Computed values

(11-20) Ni3Si4 surface (#166), 9.0 Å thick by LDA (remark: doubtful: it includes the strain energy of another functional's geometry) => specific surface energy 1.95 J/m²
InMnF3 (C2/m), (100) surface, 21.6 Å film by LDA+U (remark: not the ground state; doubtful: it includes the strain energy of another functional's geometry) => specific surface energy 0.40 J/m²
V4AgS8 (I-4m2), (001) surface, 14.4 Å film by MACE-MPA-0 (machine-learned potential) => specific surface energy 0.13 J/m²
Au6Ag2Ge (Cmmm), (010) surface, 21.1 Å film by HSE06 (remark: doubtful: it includes the strain energy of another functional's geometry) => specific surface energy 0.90 J/m²
(11-20) Ni2AgCuAl6 surface (#156), 4.1 Å thick by PBEsol => specific surface energy 1.43 J/m²
Ag8Al (I4/mmm), (100) surface, 17.1 Å film by r2SCAN+D4 (remark: doubtful: it includes the strain energy of another functional's geometry) => specific surface energy 1.28 J/m²
InRhO3 (Pnma), (100) surface, 8.1 Å film by r2SCAN => specific surface energy 1.74 J/m²
In2AlAs3 (C2), (100) surface, 12.6 Å film by SOGGA (remark: doubtful: it includes the strain energy of another functional's geometry) => specific surface energy 0.68 J/m²
(10-10) Cr2Al surface (#164), 10.5 Å thick by r2SCAN (remark: doubtful) => specific surface energy 2.59 J/m²
(11-20) Co3Al4 surface (#160), 5.4 Å thick by MEAM (force field) => specific surface energy 1.55 J/m²
(100) CaAu2GaGe surface (#129), 6.4 Å thick by r2SCAN => specific surface energy 0.89 J/m²
(101) La4YGa5 surface (#123), 14.4 Å thick by HSE12s (remark: doubtful: it includes the strain energy of another functional's geometry) => specific surface energy 1.19 J/m²
CdHg4S2Se3 (I-4m2), (100) surface, 4.3 Å film by PBEsol => specific surface energy 0.20 J/m²
Mg3Ga (Pm-3m), (111) surface, 7.5 Å film by PET-MAD-S 1.6 (machine-learned potential) => specific surface energy 0.65 J/m²
TaPt (Cmcm), (110) surface, 8.1 Å film by N12 (remark: doubtful: it includes the strain energy of another functional's geometry) => specific surface energy 2.34 J/m²
Au5In (P2/m), (110) surface, 11.4 Å film by HSE06 (remark: doubtful: it includes the strain energy of another functional's geometry) => specific surface energy 0.71 J/m²
(110) TiPdZnAl surface (#216), 6.5 Å thick by HSE06 (remark: doubtful: it includes the strain energy of another functional's geometry) => specific surface energy 1.45 J/m²
(001) Y2Se3 surface (#70), 6.0 Å thick by PET-MAD-S 1.6 (machine-learned potential) => specific surface energy 0.59 J/m²
(100) ZrIn2Al surface (#139), 10.3 Å thick by PBEsol => specific surface energy 1.45 J/m²
(101) MgHf4In5 surface (#123), 9.2 Å thick by PBEsol => specific surface energy 1.46 J/m²
(101) Tl2SeBr6 surface (#87), 17.7 Å thick by HSE06 => specific surface energy 0.03 J/m²
(11-20) Hf3C2 surface (#166), 8.2 Å thick by r2SCAN => specific surface energy 2.96 J/m²
Rb2Te5 (C2/m), (110) surface, 20.2 Å film by optB88-vdW (remark: doubtful: it includes the strain energy of another functional's geometry) => specific surface energy 0.25 J/m²
(110) Sc3TiIr4 surface (#123), 4.4 Å thick by HISS (remark: doubtful: it includes the strain energy of another functional's geometry) => specific surface energy 2.12 J/m²
(110) alpha-ZrSi surface (#62), 9.9 Å thick by PBEsol => specific surface energy 2.06 J/m²
BeCd3S4 (I-42m), (100) surface, 11.2 Å film by LDA (remark: doubtful: it includes the strain energy of another functional's geometry) => specific surface energy 1.34 J/m²
(010) CdZnSeTe surface (#9), 4.3 Å thick by r2SCAN => specific surface energy 0.27 J/m²
(111) Pt3O4 surface (#223), 8.1 Å thick by HSE06 (remark: doubtful: it includes the strain energy of another functional's geometry) => specific surface energy 1.85 J/m²
(10-10) Cd6Se5Te surface (#157), 19.6 Å thick by N12 (remark: doubtful: it includes the strain energy of another functional's geometry) => specific surface energy 0.20 J/m²
(101) La2Rh2Pd surface (#127), 6.9 Å thick by PET-OMat-S (machine-learned potential) => specific surface energy 0.88 J/m²
(001) HfTiN surface (#12), 4.8 Å thick by PBEsol => specific surface energy 2.09 J/m²
Ti5RuFe4 (P4/mmm), (110) surface, 4.2 Å film by PBEsol => specific surface energy 2.67 J/m²